{"formula": "Pb3 S6 Sn2 Zn1", "sg": "C2/m", "xc": "DFT (PBEsol)", "shear modulus (Hill average) [GPa]": 19.26, "Young's modulus (Hill average) [GPa]": 51.04, "Poisson's ratio (Hill average)": 0.325, "longitudinal speed of sound in a polycrystal [km/s]": 3.360, "transverse speed of sound in a polycrystal [km/s]": 1.710, "elastic Debye temperature [K]": 199.3}
{"formula": "Ti2NbCrC3", "sg": "Cm", "xc": "DFT (PBEsol)", "energy of formation [eV/atom]": -0.7}
{"formula": "Au1 Ba1 Cd1 Ge2", "sg": "I-4m2", "xc": "SevenNet-0 (machine-learned potential)", "remark": "without LO-TO splitting", "top optical phonon [cm-1]": 160}
{"formula": "Ba1 O6 Sb1 V1", "sg": "P312", "xc": "WC", "hole mass (harmonic mean over directions) [m_e]": 1.953}
{"formula": "Sn5S2Se2Te", "sg": "R3m", "case": "-0.8% biaxial strain in the (10-10) plane", "xc": "HSE06 hybrid DFT", "remark": "doubtful: the cells may differ in a second way, such as a distortion that only some of them made, so their differences needn't come from the stated change", "computed smallest direct gap [eV]": 0.174, "energy relative to the unstrained cell [meV/atom]": 0.558, "mean in-plane stress, positive in tension [GPa]": 0.215}
{"formula": "Ba5 Cd5 Zn1", "sg": "Amm2", "case": "under biaxial strain of -1% in the (001) plane", "xc": "DFT (PBEsol)", "computed band gap [eV]": 0.0}
{"formula": "tungsten trioxide (WO3)", "sg": "P-421m", "case": "-0.8% axial strain in the [001] direction", "xc": "r2SCAN meta-GGA", "energy relative to the unstrained cell [meV/atom]": 0.395, "uniaxial stress, positive in tension [GPa]": -0.928}
{"formula": "Ga1 Ir1 Ru1 Zn1", "sg": "F-43m", "case": "under biaxial strain of -2% in the (110) plane", "xc": "DFT-LDA", "density of states within about 0.2 eV of the Fermi level [states/eV per atom]": 0.910, "mean Fermi velocity [10⁵ m/s]": 4.422}
{"formula": "C5H5ClIAs", "sg": "P21/m", "xc": "rVV10", "energy of formation [eV/atom]": 0.0}
{"formula": "Ag1 Ca2 Lu1 Te4", "sg": "P2/m", "xc": "DFT (PBEsol)", "remark": "doubtful: the gap is so narrow that the bands may be inverted", "mean electron mass [m_e]": 0.31}
{"formula": "Al1 K1 S1 Se1", "sg": "P-1", "case": "P-1 configuration, 43% heteroatomic pairs", "xc": "TM", "remark": "doubtful: it includes the strain energy of another functional's geometry", "energy relative to the C2 order [meV/atom]": -0.831}
{"formula": "oxammite (C2H10N2O5)", "case": "under biaxial strain of +1.6% in the (100) plane", "xc": "HSE06+D3", "longest distance from H to its first shell of neighbours [Å]": 1.036, "strain normal to the (100) plane [%]": -1.142}
{"formula": "Ca2 Ge1 Nb2 Sn1", "sg": "Cmcm", "case": "+1% strain along the [010] axis, no transverse cell relaxation", "xc": "HSE06 hybrid DFT", "density of states within about 0.4 eV of the Fermi level [states/eV per atom]": 0.522, "energy relative to the unstrained cell [meV/atom]": 0.662, "uniaxial stress, positive in tension [GPa]": 0.897}
{"formula": "Sn5Ge3O8", "sg": "P4mm", "case": "-0.75% biaxial strain in the (001) plane", "xc": "r2SCAN meta-GGA", "remark": "doubtful: the gap is so narrow that the bands may be inverted", "mean electron mass [m_e]": 0.26}
{"formula": "Al1 Mn1 O8 Sb2", "sg": "Cmmm", "case": "at the lattice parameters of CrMnSb2O8", "xc": "PBEsol+DMFT", "largest lasting moment of a d shell in the paramagnet [μB]": 3.922, "largest instantaneous moment of a d shell [μB]": 3.995}
{"formula": "Au1 F6 Ga1 K2", "sg": "C2/m", "xc": "HSE06 hybrid DFT", "computed band gap [eV]": 4.9}
{"formula": "Al1 Mn4 W1", "sg": "F-43m", "xc": "vdW-DF-cx", "energy of formation [eV/atom]": -0.1}
{"formula": "Cl6 Ga1 Y1", "sg": "R-3", "xc": "r2SCAN meta-GGA", "bulk modulus [GPa]": 29}
{"formula": "Ca1 Ru1 Si3", "sg": "Cmmm", "xc": "DFT (PBEsol)", "remark": "without LO-TO splitting", "top optical phonon [cm-1]": 472}
{"formula": "C3 Ta2 W2", "sg": "C2/m", "xc": "r2SCAN+rVV10", "density of states within about 0.2 eV of the Fermi level [states/eV per atom]": 0.301}
{"formula": "Hg3 S2 Se1", "sg": "P63mc", "xc": "PET-OMat-S+D3(BJ) (machine-learned potential)", "volume [Å³/atom]": 27}
{"formula": "Al2S3", "sg": "C2/c", "lab value": "Al2S3 (α, P61): band gap 4.1 eV (300 K)", "xc": "DFT (PBEsol)", "computed smallest direct gap [eV]": 1.204}
{"formula": "ZrAuSb", "sg": "Pnma", "xc": "PET-OMat-S (machine-learned potential)", "remark": "without LO-TO splitting", "top optical phonon [cm-1]": 173}
{"formula": "Hg4 Pd2 Y3", "sg": "C2/m", "xc": "r2SCAN meta-GGA", "energy of formation [eV/atom]": -0.6}